Calculated properties

With r2SCAN on HSE06 geometries, we obtain for an yttrium-on-aluminum substitution adjacent to an aluminum-site vacancy in alpha-Al2O3 (charge 0, spin 1/2, about C1 symmetry, nucleus: O with 3 Al at 1.77 to 1.83 Å, 2.7 Å from the atom with the most spin) (remark: a lower, rearranged state exists) a quadrupole coupling eQVzz/h of ¹⁷O of 3.71 MHz and a net spin on the atom (in its Voronoi cell) of 0.031 electrons.
With r2SCAN on HSE06 geometries, we obtain for a barium-on-hafnium substitution adjacent to an interstitial copper atom in monoclinic HfO2 (charge 0, spin 1/2, about C1 symmetry, nucleus: O with 1 Cu at 1.91 Å, 2 Hf at 2.11 to 2.13 Å and 1 Ba at 2.55 Å, 1.91 Å from the atom with the most spin) a quadrupole coupling eQVzz/h of ¹⁷O of 4.99 MHz and a net spin on the atom (in its Voronoi cell) of 0.107 electrons.